Simulation summary

DFT-PBEsol predicts that a slab cut parallel to the (001) plane of PbSe (about 9 Å thick, with barium in place of the outermost lead) has an EA of 2.55 eV.

AM05 predicts that tetragonal MgO(100) surface in P42/mnm, no. 136 (8.3 Å thick) has an EA of 2.06 eV. In experiments on MgO (Fm-3m), the electron affinity is 1 eV.

DFT-PBEsol predicts that cubic BiNa3(110) surface (5.4 Å thick) has an EA of 2.91 eV.

DFT-PBEsol predicts that a (110) film of LiCl (about 7 Å thick, with Cu for the outermost Li) has an EA of 3.98 eV.